Simulation summary

formula; system; theory; nearest-neighbor Ta-Se distance (charge state +3) [Å]; off-center displacement of Ta (charge state +3) [Å]
clausthalite (lead(II) selenide); Ta_Pb; hybrid DFT (HSE06); 2.57; 0.01